First-principles data

| Formula | Space group | System | Theory | HSE06-calculated single-axis √⟨u²⟩ of Sr at T = 0 K [Å] | HSE06-calculated single-axis √⟨u²⟩ of Sr at T = 298 K [Å] |
|---|---|---|---|---|---|
| SrScO(BO3) | Pnma, orthorhombic | element: Sr | harmonic phonons in HSE06 (as a correction to r2SCAN's) | 0.0388 | 0.078 |